Simulation summary

The band of the Si-N stretch of N bonded to Hf and two Si (mixed with the Hf-N stretch of N bonded to Hf and two Si; skeletal bend at Si bonded to four N; one mode per cell) at the reacting site after the step Hf(NEtMe)4 → Hf(NEtMe)3* + NEtMe* on clean β-Si3N4(0001) surface (cell area 1.5 nm²) was studied in rev-vdW-DF2 (remark: the product may have lower forms), where its mean bond length ⟨r⟩ of the stretching bonds equals 1.783 Å. The band of the symmetric C-H stretch of CH3 bonded to Si (3 modes per cell) at the reacting site after the step Si-H* + SiMe3(NMe2) → Si-SiMe3* + HNMe2 on Si(110) with 100% of its topmost atoms present as Si–H (one H each) (cell area 1.3 nm²) was studied in r2SCAN+rVV10 (remark: the product may have lower forms), where its mean bond length ⟨r⟩ of the stretching bonds equals 1.094 Å and its longitudinal interatomic force constant (Cartesian IFC) of the bond equals 30.0 eV/Å².